Compound & Symmetry & System & Theory & Remark & Energy relative to the P-3m1 order with 20% unlike pairs [meV/atom] \\
\hline
W₂S₃Se & #164 & ordered P3̄m1 structure with 5% unlike-atom pairs & BLYP & doubtful: it includes the strain energy of another functional's geometry & -0.269 \\
Mo₂SeTe₃ & #164 & ordered P3̄m1 structure with 5% unlike-atom pairs & rev-vdW-DF2 & - & 0.491 \\
W₂SSe₃ & #187 & - & HSE06 & doubtful: it includes the strain energy of another functional's geometry & 1.355 \\
W₂Se₃Te & #164 & ordered P3̄m1 structure with 5% unlike-atom pairs & PET-OMat-S+D3(BJ) (machine-learned potential) & - & 0.884 \\